Compound, Symmetry, Functional, net magnetic moment μ [μ_B/atom]
CoTaTe3, P2_1/m, r2SCAN+rVV10, 0.00
Cu6MoO8, Pm-3, r2SCAN+U, 0.00
AcFeTh2N5, I4/mcm, DFT (r2SCAN), 0.00
Ra2CdReO6, Fm-3m, DFT (r2SCAN), 0.10